DFT results

* tetragonal Cd$_5$S$_4$Se (I$\bar{4}$): r2SCAN net magnetization 0.00 μB/atom
* zinc germanium nitride (100) covered by diiron boride (101): r²SCAN+rVV10 d$_{min}$ (film–substrate) 1.94 Å, interface dipole potential -0.529 eV
* NaHoS$_2$(10$\bar{1}$4) covered by osmium diantimonide (010): r²SCAN+rVV10 interfacial work of separation 0.338 J m⁻², d$_{min}$ (film–substrate) 3.21 Å, interface dipole potential 0.314 eV
* HfW$_2$(110) covered by ruthenium dioxide (100): r²SCAN+rVV10 interfacial work of separation 5.84 J m⁻², d$_{min}$ (film–substrate) 1.93 Å, V$_{CPD}$ 2.09 eV
* InGaP$_2$(001) [zincblende (100)] covered by InGaN$_2$(100) [wurtzite (11-20)]: r²SCAN+rVV10 interfacial work of separation 1.80 J m⁻², d$_{min}$ (film–substrate) 1.91 Å, interface dipole potential -0.0903 eV
* P-6m2 TaN(10-10) on Fddd Sc2S3(001): r²SCAN+rVV10 with HSE06 band edges (remark: this method failed a lab check: a barrier's change between two metals on one substrate) Schottky barrier Φ$_n$ 0.710 eV, Schottky barrier Φ$_p$ 1.22 eV
* Fm-3m NbN(100) on P42/mnm MgSb2O6(001), fit 2: r²SCAN+rVV10 d$_{min}$ (film–substrate) 1.79 Å, interface dipole potential -2.03 eV
* melilite-type Ba$_2$Ge$_2$O$_7$Zn: r2SCAN volume 16.2 Å^3/atom